First-principles data

[DD-r2SCAN] 4H-SiC (P63mc), S on C's site next to interstitial F, in its lowest form at each charge (remark: not checked against measurements): lowest principal value of the force dipole tensor at defect charge q = 0 (positive when it dilates the crystal) = 25.2 eV, intermediate eigenvalue of the elastic dipole tensor in charge state 0 (positive for lattice expansion) = 25.4 eV, P1 in the 0 charge state (elastic dipole principal values ordered P1 ≥ P2 ≥ P3, positive for dilatation of the crystal) = 26.9 eV
[r²SCAN] monoclinic HfO₂ (P2₁/c), complex formed by a substitutional Ta impurity at the Hf site and a substitutional Sn impurity at the Hf site, in its lowest form at each charge (remark: not checked against measurements): algebraically smallest eigenvalue of Pij, the elastic dipole tensor, in the -1 charge state with EF at the valence-band edge (positive if the crystal expands) = 9.6 eV, intermediate principal value of the elastic dipole tensor (positive = expansive) for charge state -1, Fermi level at the VBM = 13.5 eV, maximum eigenvalue of the elastic dipole tensor Pij for q = -1 and EF = E_VBM (positive = expansive) = 16.2 eV